Q: What does PBEsol give for K4RbCsCl6 [C2/m]?
A: The ΔE_f is -1.98 eV atom⁻¹.

Q: What does PBEsol give for PtPd3Te6 [R3m] (remark: doubtful)?
A: The ΔE_f is -0.35 eV atom⁻¹.

Q: What does GAM give for Cd2Zn2S2SeTe [Aem2]?
A: The ΔE_f is -0.49 eV atom⁻¹.

Q: What does r²SCAN+SOC give for Zr2SiC [P6_3/mmc]?
A: The ΔE_f is -0.87 eV atom⁻¹.

Q: What does r2SCAN give for WTiZr2Si4 [Pm]?
A: The ΔE_f is -0.62 eV atom⁻¹.

Q: What does LDA give for Pd3CoIr4Sr8 [R3m] (remark: doubtful: it includes the strain energy of another functional's geometry)?
A: The ΔE_f is -0.16 eV atom⁻¹.

Q: What does PBEsol give for AlPd2Pt [Fmmm]?
A: The ΔE_f is -0.66 eV atom⁻¹.

Q: What does BEEF-vdW give for MoVTi2Te8 [Pmm2] (remark: doubtful: it includes the strain energy of another functional's geometry)?
A: The ΔE_f is -0.39 eV atom⁻¹.

Task: estimate the PBEsol result for BiAlTe [Pnma] (remark: doubtful: it relaxed to a cell whose proportions differ from the given one's by over 8%).
Answer: ΔE_f -0.20 eV atom⁻¹

Task: estimate the r2SCAN result for AgPdK5O2 [P4/mmm].
Answer: ΔE_f -0.74 eV atom⁻¹

Task: estimate the PBEsol result for PbCsGeO3F [P-6m2].
Answer: ΔE_f -1.58 eV atom⁻¹

Task: estimate the PBEsol result for Co5PdAl6 [Cmmm].
Answer: ΔE_f -0.64 eV atom⁻¹

Q: What does PET-OMAD-S (machine-learned potential) give for AuPt [Cmmm]?
A: The ΔE_f is 0.06 eV atom⁻¹.

Task: estimate the r2SCAN result for Ga2SbBi [P-4m2].
Answer: ΔE_f -0.12 eV atom⁻¹

Task: estimate the SevenNet-l3i5 (machine-learned potential) result for In2PdNiZr2Mg2 [P-4m2].
Answer: ΔE_f -0.31 eV atom⁻¹

Task: estimate the AM05 result for TaYMgBaO6 [F-43m] (remark: doubtful: it includes the strain energy of another functional's geometry).
Answer: ΔE_f -3.00 eV atom⁻¹

Q: What does LAK give for AlGa3P3As [Pmm2]?
A: The ΔE_f is -0.59 eV atom⁻¹.

Q: What does LDA give for IrKS2 [P-3m1]?
A: The ΔE_f is -0.88 eV atom⁻¹.

Q: What does PET-OMat-S (machine-learned potential) give for ZnPt2Ge2 [P-3m1]?
A: The ΔE_f is -0.36 eV atom⁻¹.

Q: What does LDA give for SrPdSi2 [Cmcm] (remark: doubtful: it includes the strain energy of another functional's geometry)?
A: The ΔE_f is -0.71 eV atom⁻¹.

Q: What does r2SCAN give for SnCr3 [Pm-3n]?
A: The ΔE_f is 0.50 eV atom⁻¹.

Q: What does HSE06 give for Nb7BaO9 [P4/mmm]?
A: The ΔE_f is -2.40 eV atom⁻¹.

Task: estimate the RPA@r²SCAN result for AlLi2 [Immm].
Answer: ΔE_f -0.13 eV atom⁻¹

Q: What does PET-OMat-S (machine-learned potential) give for Al2NaAgTe4 [I-4]?
A: The ΔE_f is -0.51 eV atom⁻¹.